DFT results

With rigid-ion Morse (force field), we obtain for normal spinel magnesium orthostannate (Fd-3m, cubic) a polycrystalline longitudinal sound velocity of 6.723 km/s, a transverse wave speed c<sub>T</sub> in a polycrystalline solid of 3.220 km/s and an elastic Debye temperature θ<sub>D</sub> of 476.2 K. In the lab, Mg2SnO4 (Fd-3m) shows a longitudinal speed of sound of 6.83 km/s (spinel, polycrystal) and a transverse speed of sound of 3.91 km/s (spinel, polycrystal).

Calculations on Be1 Cd2 (C2/c, monoclinic) with DFT-PBEsol yield a mean separation ⟨d⟩ between beryllium and its 12 closest neighbors of 2.922 Å and a mean separation ⟨d⟩ between cadmium and its 12 closest neighbors of 2.975 Å.

Calculations on B2 Te5 (100) (I4/m, tetragonal) (slab thickness = 16.0 Å) with DFT-PBE yield a calculated lowest direct band-gap energy E<sub>dir</sub> of 0.758 eV.

With SCAN, we obtain for ReMo3Sb2S4 (Pm) (remark: doubtful: it includes the strain energy of another functional's geometry) an enthalpy of formation of -0.5 eV per atom.

Calculations on the (100) surface of GaBP2 (P-4m2) (8.8 Å film) with r2SCAN+rVV10 yield a valence band maximum below the vacuum level of 4.9 eV.

With DFT-PBEsol, we obtain for Ge2 Ni3 Ru5 Si2 (Pm, monoclinic) an enthalpy of formation of -0.3 eV per atom.

With PET-OMat-S (machine-learned potential), we obtain for a Zr dopant on a Hf site (site 2 of 3) in Hf5 N6 Ti1 (P-3m1, trigonal) (substituted fraction x = 1/20) a substitutional energy of 0.0 eV.

With DFT-PBEsol, we obtain for Cu6 K1 Rb1 S4 (Cm, monoclinic) a mean separation ⟨d⟩ between potassium and its 17 closest neighbors of 3.524 Å and a mean separation ⟨d⟩ between rubidium and its 17 closest neighbors of 3.531 Å.